Simulation summary

With ωB97X-V, we obtain for gaseous RuH(OH)Cl4 (remark: a structure keeps a stray imaginary mode; spin-contaminated; a species has a lower, rearranged form) a dipole moment of 1.95 D.
With harmonic transition-state theory on r2SCAN+rVV10//rev-vdW-DF2, we obtain for the reaction Ru(hfac)2(CO)2* + H* → Ru(hfac)(CO)2* + Hhfac* on Ru(0001) precovered with 5.0 H per nm² (1.59 nm² cell, Hhfac: hexafluoroacetylacetone (enol), hfac: hexafluoroacetylacetonate) (remark: the same calculation in rev-vdW-DF2 missed its lab check on clean surfaces' barriers; the layer rearranges into a higher form than its reference, and a lower one may exist; the search may have missed a lower arrangement of the layer; DFT didn't follow the whole path; may be too fast, as any rise to the separated fragments isn't counted) a common logarithm of the rate constant of the forward reaction in s⁻¹ per site, at 200 °C and unit coverages of -0.2, a common logarithm of the rate constant of the forward reaction in s⁻¹ per site, at 300 °C and unit coverages of 2.3 and a common logarithm of the rate constant of the forward reaction in s⁻¹ per site, at 400 °C and unit coverages of 4.1.
With r2SCAN-D4/SMD//B3LYP-D4, we obtain for aqueous-phase oxidation of GeH$_3$-H at the Ge-H bond by the ClO⁻ anion (3 additional explicit water molecules, 1 M etchant, single-step oxidation) (remark: this method missed its lab check; the change with temperature is unreliable; B3LYP-D4 and ωB97M-V disagree, so the saddle may be misplaced; only the oxidant's O transfer was searched, and its Cl transfer may be much faster; ωB97M-V's barriers for Ge and SiGe are far above those from measured etch rates) a common logarithm of the transition-state theory (TST) rate per bond per second in 1 molar etchant at 80 °C of -0.3.
Calculations on a substitutional potassium impurity at the zinc site in ordered inverse spinel O$_4$SnZn$_2$ in P4$_1$22, no. 91 (Wyckoff position 4c, coordinated by 4 O at an average distance of 1.99 Å) with DD-RSH-CAM (remark: a lower state may be missing; a further charge may be stable; this method missed its lab check) yield a maximum stable charge state of 1 e and a lowest value of q among the stable charge states of -1 e.
Calculations on an O atom (bonded to 2 In, 1 Ga and 1 Zn; to 3 In and 1 Zn without the defect; 2.48 Å from the defect) at interstitial H (charge -1; as a hydroxyl; nearest metals Zn at 2.5 Å, In at 2.7 Å, Zn at 2.7 Å, Zn at 2.8 Å and In at 3.1 Å) in amorphous oxide with a metal composition of In:Ga:Zn = 2:1:3 with LAK on r2SCAN geometries (remark: such values missed their lab check; a learned potential made the glass; metals trap two of the electrons, and in HSE06 such forms are almost never as stable as charge +1; includes a lasting rearrangement of the glass) yield a ¹⁷O C_Q of -1.60 MHz.
With RPBE, we obtain for Mn/Ir(111) (single adatom, 1.5% biaxial compression) (remark: not checked against measurements) an adatom migration barrier for hopping in the most favourable direction of 0.160 eV.
Calculations on Mg on Hf's site next to Ta on Hf's site in monoclinic HfO2 in P21/c (in its lowest form at each charge) with HSE06 (remark: the supercell may bias an open shell's anisotropy; not checked against measurements) yield a lowest eigenvalue of the elastic dipole tensor in charge state -2, with the Fermi level at the VBM (positive for lattice expansion) of -6.1 eV, an intermediate principal double-force moment of the defect (elastic dipole, positive = expansive), charge -2, Fermi level at the top of the valence band of -3.5 eV and a P$_1$ in the -2 charge state for E$_F$ = E$_v$ (elastic dipole principal values ordered P$_1$ ≥ P$_2$ ≥ P$_3$, positive for dilatation of the crystal) of 4.8 eV.
Calculations on the reaction SiHCl3(g) → SiHCl2* + Cl* (dissociative adsorption; SiHCl2 goes to the Ge atom and Cl to the Sn atom) at neighbouring atoms of two dimers in one row (bare Ge and bare Sn) on otherwise H-terminated Ge(001)-(2×1) (2.56 nm² slab cell) with r2SCAN+rVV10 yield a TS distance between the Si and Ge atoms that become bonded of 2.74 angstrom, a TS distance between the Cl and Sn atoms that become bonded of 2.94 angstrom, a transition-state interatomic distance of the Si–Cl bond broken in the reaction of 2.15 angstrom and a lower bound on the imaginary mode frequency at the first-order saddle point of 40 cm-1.
Calculations on an extra W atom in borosilicate glass with four B to 15 Si (charge +2, mean over cells' lowest sites) with r2SCAN (remark: the glass is a bond-switching model) yield a q$_{Bader}$(W) of 1.48 e and a M$_{tot}$ of 4 μB.
With TASK, we obtain for interstitial H near the interfaces of the Si(110)/SiO$_2$/HfO$_2$ stack (0.1 Å into the Si from interface 1, the upper (110) face of Si against SiO2, bonded to 1 O at charge +1, bonded to 1 Si at charge -1) (remark: one site in one model; its depth differs with its charge; the same calculation in HSE06 missed its lab check) a thermodynamic charge-state transition energy (+1/-1) from the top of the silicon valence band of 0.72 eV.
With HSE06, we obtain for a tellurium–tellurium defect pair (Te$_{\mathrm{Si}}$–Te$_{\mathrm{Si}}$) in Si (spin-1/2 defect with charge +1 in a roughly C_3v configuration) (remark: probably depends on the cell's size) a net unpaired spin on all silicon atoms combined of 0.96 electrons and a net unpaired spin on all tellurium atoms combined of 0.04 electrons.
Calculations on a vacancy–sulfur defect pair (Vac$_{\mathrm{Ga}}$–S$_{\mathrm{As}}$) in AsGa (lowest-energy configuration for each charge state) with HSE06 yield a lowest eigenvalue of the elastic dipole tensor in charge state -2, with the Fermi level at the VBM (positive for lattice expansion) of -8.4 eV, an intermediate principal double-force moment of the defect (elastic dipole, positive = expansive), charge -2, Fermi level at the top of the valence band of -8.4 eV and a P$_1$ in the -2 charge state for E$_F$ = E$_v$ (elastic dipole principal values ordered P$_1$ ≥ P$_2$ ≥ P$_3$, positive for dilatation of the crystal) of -6.0 eV.
Calculations on the surface reaction CH$_3$CH(CH$_3$)NH_ads → CH$_3$CH(CH$_3$)N_ads + H_ads on NiSi(010) terminated by both Ni and Si atoms (axis convention b < a < c) with optB88-vdW//rev-vdW-DF2 (remark: the same calculation in rev-vdW-DF2 missed its lab check) yield an intrinsic activation energy of the surface step, from the adsorbed reactant of 1.07 eV.
Calculations on a surface Co atom (bonded to H and 9 Co, and to Si of the adsorbate; 0.1 Å above the adsorbate-free surface's top heavy atom; one of 3 alike) beside the adsorbed product of the step SiH2* → SiH* + H* (earlier: SiH4 dissociates at its bond to H, then the fragment gives H to the face) on bare (0001)-oriented cobalt surface (adsorption density 1.19 nm⁻²) with r2SCAN+rVV10 (remark: the product may have lower forms) yield a d(Co–H) of 1.67 angstrom, a lower end of the Co–Co bond-length range of 2.45 angstrom, a length of the longest cobalt–cobalt bond of 2.53 angstrom and a Co(surface)-Si(adsorbate) bond distance of 2.21 angstrom.
With RPBE//rev-vdW-DF2, we obtain for SiH2I adsorbed on Si-terminated IrSi(011) (axes b < a < c) precovered with 8.3 I per nm² (1.57 nm² cell) (remark: the same calculation in rev-vdW-DF2 missed its lab check on clean surfaces; the layer rearranges into a higher form than its reference, and a lower one may exist; an adsorbed state may be short-lived) a formation energy relative to SiH$_4$(g), HI(g) and H$_2$(g) of 0.83 eV and an adsorption energy relative to that on the clean surface (positive = destabilized) of 2.58 eV.
Calculations on an ordered monolayer of the carboxylic acid C13H23F3O2 (R-COOH → RCOO* + ½ H2, R = 12,12,12-trifluorododecyl) on bare (111)-oriented platinum surface (Γ = 5 molecules nm⁻², 1/cell) with optB88-vdW on rev-vdW-DF2 geometries (remark: this kind of calculation missed its lab check; such changes were mostly too negative; noisy by about 0.05 eV) yield a work function shift relative to the uncoated surface of -0.27 eV.